We ran r²SCAN+rVV10 on SnBa<sub>2</sub>K<sub>4</sub>P<sub>4</sub> (Cc) and found that its electron density of states mass is 0.31 m_e, its effective density of conduction states at 300 K is 4.3e+18 per cm³, its distance to the next conduction band is 0.84 eV, its hole mass is 3.3 m_e, its hole density of states mass is 4.7 m_e and its effective density of valence states at 300 K is 2.5e+20 per cm³.
When SrP<sub>2</sub>O<sub>6</sub> (P2<sub>1</sub>/c) is calculated with r2SCAN meta-GGA, the electron density of states mass is 0.53 m_e, the effective density of conduction states at 300 K is 9.6e+18 per cm³, the distance to the next conduction band is 0.31 eV, the hole mass is 20 m_e, the hole density of states mass is 15 m_e and the effective density of valence states at 300 K is 1.4e+21 per cm³.
When TcLi<sub>2</sub>Na<sub>2</sub>O<sub>4</sub> (C2/m) is calculated with r2SCAN meta-GGA, the electron density of states mass is 15 m_e, the effective density of conduction states at 300 K is 1.5e+21 per cm³, the distance to the next conduction band of its spin is 0.23 eV, the hole mass is 30 m_e, the hole density of states mass is 21 m_e and the effective density of valence states at 300 K is 2.4e+21 per cm³.
We ran r²SCAN+rVV10 on LiC<sub>5</sub>H<sub>3</sub>O<sub>2</sub>N<sub>4</sub>·2H<sub>2</sub>O (P1) and found that its electron density of states mass is 3.3 m_e, its effective density of conduction states at 300 K is 1.5e+20 per cm³, its distance to the next conduction band is 1.04 eV, its hole mass is 8.5 m_e, its hole density of states mass is 7.5 m_e and its effective density of valence states at 300 K is 5.2e+20 per cm³.